Simulation summary

Compound & Symmetry & Case & Theory & Remark & Energy of substitution [eV] \\
\hline
TaW3S5Se3 & P3m1 & Nb substituting for W (site 1 of 3), 1 in 9 & r2SCAN+D3(BJ) & - & -1.2 \\
CaGa4O7 & C2/c & Se substituting for O (site 1 of 4), 1 in 14 & PBEsol & - & 3.8 \\
TiPt$_2$Se$_3$Te$_3$ & P3m1 & chlorine on the tellurium site (Cl$_{Te}$) (site 3 of 3), 1 in 12 & SevenNet-l3i5 (machine-learned potential) & doubtful: it includes the strain energy of another functional's geometry & 0.3 \\
Ta$_2$WMo$_2$Si$_3$ & C2/c & titanium on the tantalum site (Ti$_{Ta}$), 1 in 8 & PBEsol & - & -0.5 \\